Computed values

formula; space group; case; method; mean transverse strain [%]
PtSn2S3Se3; P3m1, trigonal; uniaxial [0001] strain of +2.4%; r2SCAN+D3(BJ); -0.190